Compound	Symmetry	System	Functional	Result
Pb3MgSnSe5	R-3m	R-3m order with 0% unlike pairs	r2SCAN meta-GGA	calculated energy band gap 0.15 eV
hexagonal Y2TiCu6	P6/mmm	-	r2SCAN meta-GGA	near-Fermi-level density of states (DOS, window half-width ≈ 0.2 eV) 0.756 states/eV per atom
cubic Cs2MnFeC6N6	Fm-3m	-	GGA-PBEsol	magnetization M 0.06 μ_B/atom
Ba4CoCuSi6	Fmm2	-	GGA-PBEsol	near-Fermi-level density of states (DOS, window half-width ≈ 0.4 eV) 0.590 states/eV per atom; spin polarization near the Fermi level -7.71 %; polycrystalline shear modulus in the Voigt-Reuss-Hill approximation 36.73 GPa; aggregate Young's modulus Y (VRH) 91.62 GPa; maximum site-projected spin moment 0.792 μB; ν_H 0.247
Hf6NiGa2	P-62m	-	GGA-PBEsol	mean atomic volume 18.6 Å³/atom
cubic CuBC4N4 (copper(I) tetracyanoborate)	P-43m	-	GGA-PBEsol	polycrystalline shear modulus in the Voigt-Reuss-Hill approximation 7.30 GPa; aggregate Young's modulus Y (VRH) 21.17 GPa; C11 77.70 GPa; C12 68.81 GPa; C44 10.17 GPa
hexagonal ordered In0.25Al0.75Se	P63mc	-	r²SCAN+D3(BJ)	calculated energy band gap 1.43 eV
tetragonal PbNbNO2	P4/mmm	-	r2SCAN meta-GGA	mean atomic volume 13.4 Å³/atom
tetragonal CaNi2GeSi	P4/nmm	-	rVV10	near-Fermi-level density of states (DOS, window half-width ≈ 0.2 eV) 0.560 states/eV per atom
tetragonal Ti3Co5	P4/mmm	-	DFT-LDA	calculated energy band gap 0.00 eV
trigonal CsAg2TlSe2	P-3m1	-	PET-OMat-S (machine-learned potential)	bulk modulus B_0 29 GPa
Hf4Pd4BiSb3	Fmm2	on the lattice of Hf4Ni4BiSb3	rVV10	near-Fermi-level density of states (DOS, window half-width ≈ 0.4 eV) 0.674 states/eV per atom
orthorhombic BaIrO2	Cmcm	-	r²SCAN+SOC	near-Fermi-level density of states (DOS, window half-width ≈ 0.2 eV) 0.403 states/eV per atom
Mg2AsN3	Cmc21	-	HSE06 hybrid DFT	strong-absorption edge at α = 10 × 10⁴ cm⁻¹ 5.508 eV; reflectance at 589 nm 11.85 %; optical constant n at 589 nm 2.050; 589 nm extinction coefficient 0.000; optical constant n at 193 nm 2.632; 193 nm extinction coefficient 0.618
rhombohedral BaCoC2O6	R-3m	-	r²SCAN-L	near-Fermi-level density of states (DOS, window half-width ≈ 0.2 eV) 0.447 states/eV per atom; spin polarization near the Fermi level -100 %; maximum site-projected spin moment 2.620 μB
tetragonal TaPd2Cu	I4/mmm	-	r2SCAN meta-GGA	C13 173.4 GPa; C33 328.9 GPa; C44 101.7 GPa; ν_H 0.345
triclinic Hf2Ga3	P-1	-	r²SCAN-L	ΔH_f -0.29 eV atom⁻¹
cubic GeTe	Fm-3m	-	HSE06 hybrid DFT	median photon energy hν for optical transitions 1.597 eV
MnGaB	Cmmm	-	PBEsol+SOC	near-Fermi-level density of states (DOS, window half-width ≈ 0.2 eV) 0.480 states/eV per atom
BaSrSbCl	R3m	-	HSE06 hybrid DFT	calculated smallest direct gap 1.863 eV; polycrystalline shear modulus in the Voigt-Reuss-Hill approximation 6.35 GPa; aggregate Young's modulus Y (VRH) 17.35 GPa; C11 40.21 GPa; C12 21.60 GPa; C13 14.23 GPa
orthorhombic BaFe3O4	Cmmm	-	GGA-PBEsol	near-Fermi-level density of states (DOS, window half-width ≈ 0.2 eV) 0.537 states/eV per atom; spin polarization near the Fermi level -80.64 %; maximum site-projected spin moment 2.987 μB
tetragonal GdCdAsO	P4/nmm	-	MACE-MPA-0 (machine-learned potential)	mean atomic volume 19.4 Å³/atom
tetragonal Fe6Co2MnNi	P4mm	0% unlike-species pairs, P4mm ordering	r2SCAN meta-GGA	magnetization M 2.48 μ_B/atom
hexagonal Mo4AlGeC2	P-6m2	-	r2SCAN meta-GGA	ΔH_f -0.14 eV atom⁻¹